Q: What does r²SCAN give for monoclinic SmPuN2Br (P2_1/m)?
A: The ΔHf is -1.8 eV/atom.

Task: estimate the HSE06 result for Ni4Rh2Zn (C2/m).
Answer: computed VBM–CBM gap 0.0 eV

Q: What does r²SCAN give for tetragonal Ti5Rh (P4/mmm)?
A: The incompressibility is 130 GPa.

Q: What does r²SCAN give for orthorhombic Sc6MgIr5 (Immm)?
A: The principal EFG component Vzz at the Mg site is -0.63 ×10²¹ V/m², the Mg-site field-gradient asymmetry parameter is 0.40, the magnitude of the Mg quadrupole coupling constant is 3.04 MHz and the maximum magnesium nuclear quadrupole resonance (NQR) frequency is 0.887 MHz.

Q: What does r2SCAN+U give for orthorhombic Li2Fe2SiO6 (C222)?
A: The electron DOS effective mass is 15 m_0, the effective density of states in the conduction band at 300 K is 1.5e+21 per cm³, the energy difference from the first conduction band to the next with the same spin is 0.00 eV, the hole effective mass mh* is 3.4 m_0, the hole DOS mass mdh is 3.3 m_0 and the effective valence band density of states (300 K) is 1.5e+20 per cm³.

Q: What does r2SCAN+U give for YbCrTeO6 (P-31c)?
A: The magnitude of the spin contribution to the ytterbium magnetic moment in the presence of SOC is 0.82 μ_B and the magnitude of the spin contribution to the chromium magnetic moment in the presence of SOC is 2.39 μ_B.

Q: What does r2SCAN+rVV10 give for hexagonal TbTmH2Br4 (P-6m2)?
A: The shortest Tb–H distance is 2.18 Å, the shortest Tm–H distance is 2.18 Å, the shortest Tm–Br distance is 2.88 Å and the shortest Tb–Br distance is 2.91 Å.

Q: What does r²SCAN give for ScNi (Pnma)?
A: The shortest Ni–Ni bond length is 2.53 Å and the shortest Sc–Ni distance is 2.63 Å.

Experiment gives Y2InSbO7 (pyrochlore, Fd-3m) an optical gap of 2.62 eV.
Task: estimate the HSE06 result for Y2InSbO7 (Imma).
Answer: computed VBM–CBM gap 4.0 eV

Q: What does r2SCAN+rVV10 give for Ca3AlSb3 (Cmce)?
A: The average net Bader charge per Ca atom is 1.43 e, the average net Bader charge per Al atom is 1.62 e and the average net Bader charge per Sb atom is -1.97 e.

Task: estimate the r2SCAN+U result for orthorhombic PuBrF2 (Cmcm).
Answer: onset of opposite-spin states below the top of the valence band 1.29 eV and energy separation between the spin-up and spin-down conduction band minima 1.57 eV

Q: What does r²SCAN give for orthorhombic Zr6Rh5Pd (Immm)?
A: The average Bader volume per Zr atom is 13.7 Å3, the average Bader volume per Rh atom is 22.0 Å3 and the average Bader volume per Pd atom is 21.6 Å3.

Q: What does r²SCAN give for tetragonal MgNbAu2 (P4/mmm)?
A: The R(450 nm) is 48 %, the R(550 nm) is 54 %, the R(633 nm) is 59 % and the R(650 nm) is 58 %.

Q: What does r²SCAN give for cubic LiLaPdSn (F-43m)?
A: The shortest La–Pd distance is 3.01 Å, the shortest Li–La distance is 3.01 Å and the shortest Li–Sn distance is 3.01 Å.

Q: What does r²SCAN give for La2MgAg3 (P-3m1)?
A: The R(450 nm) is 46 %, the R(550 nm) is 56 %, the R(633 nm) is 60 % and the R(650 nm) is 61 %.

Task: estimate the r²SCAN result for V4CrGa (C2/m).
Answer: ΔHf -0.1 eV/atom